Computed values

* ScAu3 (P63/mmc), neutral Au-on-Sc antisite, 24-atom cell, Au-rich: GGA-PBE formation energy E_f 0.02 eV
* Si2Se3S (C2): GGA-PBE ρ 3.410 g/cc, average nearest-neighbor distance 2.235 Å, unit-cell edge length a 10.69 Å, unit-cell edge length b 5.962 Å, unit cell dimension c 5.848 Å, cell angle beta (conventional cell) 121.8 degrees
* trigonal CaMg2Sb2 (P-3m1), (10-11) facet, 10.6 Å thick: rSCAN (remark: doubtful: it includes the strain energy of another functional's geometry) surface formation energy 0.79 J m⁻²
* trigonal Cd2HgS3 (P3m1), neutral S monovacancy (site 4 of 6), calculated in a cell of 36 atoms: PBEsol0 calculated maximum bandgap in the neighbourhood of the Fermi energy 2.086 eV, calculated gap between the highest occupied and lowest unoccupied levels 2.086 eV
* trigonal AlGeHSr (P3m1): GGA-PBEsol volume 18.8 Å³/atom
* SiO2 (P6322), neutral O vacancy (site 2 of 2), 36-atom cell, Si-rich: GGA-PBEsol (remark: doubtful: it includes the strain energy of another functional's geometry) formation energy E_f 1.19 eV
* GaPt, (001) slab, ~8 Å thick, outermost Pt replaced by In: r2SCAN meta-GGA work function φ 4.18 eV
* hexagonal N3TaW2 (P-6m2), neutral Ta on the W site, calculated in a cell of 24 atoms: GGA-PBE density of states within about 0.4 eV of the Fermi energy 0.420 states/eV per atom
* gray antimony (Sb), substitutional Te, substituted fraction x = 1/32: GGA-PBEsol substitution energy E_sub 0.20 eV
* TaNb3N4 (Imm2), (100) surface, 7.3 Å film: GGA-PBEsol density of states within about 0.2 eV of the Fermi energy 0.547 states/eV per atom
* zinc-blende tin carbide: GGA-PBEsol volume 15.9 Å³/atom
* Ga3PAsSb (Cm), (010) surface, 8.2 Å film: r2SCAN+D3(BJ) ionization potential (IP) 5.16 eV